Na4CdSb2 (R-3m) / r2SCAN+rVV10 / net magnetic moment: 0.00 μB per atom
KPo<sub>2</sub> (Fd-3m) / r2SCAN meta-GGA / net magnetic moment: 0.00 μB per atom
Y<sub>2</sub>RuH<sub>2</sub> (I4/mmm) / GGA-PBE / net magnetic moment: 0.00 μB per atom
Ca<sub>3</sub>GeN (Pm-3m) / r2SCAN+rVV10 (remark: the magnetic order is undecided) / net magnetic moment: 0.10 μB per atom
Pd<sub>2</sub>PtGa<sub>6</sub> (P-3m1) / r2SCAN meta-GGA / net magnetic moment: 0.00 μB per atom
ordered PbTe<sub>0.5</sub>Se<sub>0.5</sub> (R-3m) / DFT-LDA / net magnetic moment: 0.00 μB per atom
NaPSe<sub>2</sub> (Pm) / r2SCANh / net magnetic moment: 0.00 μB per atom
Zr<sub>2</sub>NSe<sub>2</sub> (R-3m) / r2SCAN meta-GGA / net magnetic moment: 0.00 μB per atom
TlSnBi (Imm2) / r2SCAN meta-GGA / net magnetic moment: 0.00 μB per atom
Rb2HgCdBr6 (Fm-3m) / r2SCAN+rVV10 / net magnetic moment: 0.00 μB per atom
Li<sub>2</sub>MgZnSb<sub>2</sub> (I-42d) / rev-vdW-DF2 / net magnetic moment: 0.00 μB per atom
KBr<sub>2</sub>Cl (P2/m) / r2SCAN+rVV10 / net magnetic moment: 0.00 μB per atom
Cs2Te4O9 (R3m) / r2SCAN meta-GGA / net magnetic moment: 0.00 μB per atom
gold(I) iodide (I4<sub>1</sub>/amd) / r2SCAN+rVV10 / net magnetic moment: 0.00 μB per atom
copper disulfide (Pnnm) / r2SCAN+rVV10 / net magnetic moment: 0.00 μB per atom
ThZrSb2Te2 (Imm2) / r2SCAN+D4 / net magnetic moment: 0.00 μB per atom
SrReN<sub>3</sub> (Cc) / BEEF-vdW / net magnetic moment: 0.00 μB per atom
AlSnSbO6 (P312) / HSE06 hybrid DFT / net magnetic moment: 0.00 μB per atom
NbBeSi (P-62m) / r2SCAN meta-GGA / net magnetic moment: 0.00 μB per atom
CaMgIn6 (Fm-3m) / GGA-PBEsol / net magnetic moment: 0.00 μB per atom
Ni4Zn3Ge (Im-3m) / r2SCAN meta-GGA / net magnetic moment: 0.00 μB per atom
Re3B4C (P-6m2) / r2SCAN meta-GGA / net magnetic moment: 0.00 μB per atom
ordered CuI<sub>0.5</sub>Br<sub>0.5</sub> (I-42d) / r2SCAN+rVV10 / net magnetic moment: 0.00 μB per atom
ordered PbBr<sub>0.5</sub>Cl<sub>1.5</sub> (Pn-3m) / r2SCAN+rVV10 / net magnetic moment: 0.00 μB per atom
PbBi<sub>2</sub>Po<sub>2</sub>Te<sub>2</sub> (R-3m) / r2SCAN+rVV10 / net magnetic moment: 0.00 μB per atom
Pd<sub>5</sub>TlAs (P4/mmm) / r2SCAN meta-GGA / net magnetic moment: 0.00 μB per atom
NbTc (P4/nmm) / r2SCAN meta-GGA / net magnetic moment: 0.00 μB per atom
MgMnBr<sub>6</sub> (R-3) / r2SCAN+rVV10 / net magnetic moment: 0.38 μB per atom
ordered In<sub>0.25</sub>Al<sub>0.75</sub>P (R3m) / r2SCAN+rVV10 / net magnetic moment: 0.00 μB per atom
YRhP (P6<sub>3</sub>/mmc) / r2SCAN meta-GGA / net magnetic moment: 0.00 μB per atom
KBaP (P6<sub>3</sub>/mmc) / r2SCAN+rVV10 / net magnetic moment: 0.00 μB per atom
SrZn2Ge2O7 (C2/c) / r2SCAN meta-GGA / net magnetic moment: 0.00 μB per atom